Computed values

Formula  Symmetry  System  Functional  Remark  Result
Ga dangling bond (backed by three N) with Si in place of the Ga near the interface of HfO2 on GaN(0001)  -  0.7 Å deep in GaN, interface 1, Ga-face (0001) GaN/HfO2  HSE  one site in one model; this method missed its lab check  thermodynamic charge transition level ε(+2/+1) referenced to the GaN valence band maximum 1.99 eV; thermodynamic charge transition level ε(+1/0) referenced to the GaN valence band maximum 2.67 eV
hydroxyl-terminated α-Al2O3(0001) at a bridging OH coverage of 15.3 nm⁻²  -  C atom (in C4H13AlNO; bonded to 3 H and C) of the adsorbed product of the step O-AlH2(NEtMe2)* + H2O → O-AlH(OH)(NEtMe2)* + H2 (earlier: AlH3(NEtMe2) binds at O-H and loses H as H2), adsorbed at an areal density of 0.73/nm²  r2SCAN on r2SCAN+rVV10 geometries  the product may have lower forms  net Bader charge of the carbon atom in the ground state -0.02 e; QTAIM charge of C in the presence of the core hole, including the hole's charge -1.12 e; increase in the adsorbate's Bader electron population with the core hole (an overestimate of the charge transfer) 0.07
gallium zinc oxide (amorphous, 5 Ga per 1 Zn)  -  Zn atom (bonded to 4 O; 3.67 Å from the defect) at interstitial H (charge -1; as H on metal; nearest metals Ga at 1.7 Å, Ga at 1.8 Å, Ga at 2.8 Å, Ga at 3.0 Å and Ga at 3.6 Å)  LAK on r2SCAN geometries  such values missed their lab check; a learned potential made the glass; usually not the lowest form at this charge; includes a lasting rearrangement of the glass  ⁶⁷Zn NMR quadrupolar coupling parameter C_Q -13.2 MHz
bare Ir(111)  -  band of the Ir-C stretch of CH2 bonded to C and Ir (mixed with the skeletal bend at CH bonded to two C, Ir and Pt; skeletal bend at C bonded to three C and Pt; one mode per cell) at the reacting site after the step Pt(MeCp)Me3 → C9H15Pt* + H* (Pt(MeCp)Me3 dissociates at a C-H bond of the ring's methyl), 1.0 nm² cell  r2SCAN+rVV10  such values missed their lab check in r2SCAN+rVV10; the product may have lower forms  vibrational frequency in the harmonic approximation 480 cm⁻¹; harmonic band position after H → D exchange 461 cm⁻¹
HfZrO4 (HZO)  Pc, No. 7  aluminum dopant on a hafnium site neighboring hydrogen at an interstitial site, polar orthorhombic phase, Hf and Zr in alternate (001) planes, charge -1, spin 1/2, about C1 symmetry, nucleus: O with 2 Hf at 2.13 to 2.26 Å and 2 Zr at 2.15 to 2.21 Å, 2.21 Å from the atom with the most spin  PBEsol on HSE06 geometries  this charge is never the stable one  ¹⁷O hyperfine coupling (A_xx + A_yy + A_zz)/3 -3.81 MHz; axial component of the ¹⁷O hyperfine tensor, (A∥ − A_iso)/2 -4.19 MHz; atomic spin population (Voronoi partitioning) 0.057 electrons
gas-phase ligand exchange Co(acac)2 + BCl3 → Co(acac)Cl + BCl2OC(CH3)(CHC(CH3)(O))  -  acac: acetylacetonate  PW6B95-D3(BJ)//ωB97X-D3(BJ)  not checked against measurements  relative enthalpy of the transition state at 298 K, quartet path, step 2/2, versus separated reactants -30.1 kJ mol⁻¹
Mo (molybdenum)  Im-3m, No. 229  ordered alloy formed by replacing 1 out of every 16 Mo atoms with Cu, uncharged Mo15Cu ordered cell, symmetry Pm-3m, pulled along [100] under uniaxial stress  r²SCAN  -  E_strain at tensile strain ε = 12.5% 183.7 meV per atom; E_strain at tensile strain ε = 13.8% 211.5 meV per atom; E_strain at tensile strain ε = 15% 238.3 meV per atom
amorphous Ga-Zn oxide (Ga:Zn = 1:5)  -  O atom (neighbours Zn at 1.92 Å (which has 3 O), Zn at 1.95 Å (4 O), Zn at 2.01 Å (4 O), Zn at 2.20 Å (4 O)), defect-free, quenched sample 2, 1 eV broadening, energy scale calibrated to ZnO's measured peak  r2SCAN with half a core hole  not checked against measurements; a learned potential made the glass  oxygen K-edge photoabsorption cross section at peak 1 of 3 1.09 Mb; maximum cross-section σ_max of O K-edge absorption peak 2 of 3 1.15 Mb; O K-edge absorption cross section at the 3rd of 3 peaks 0.59 Mb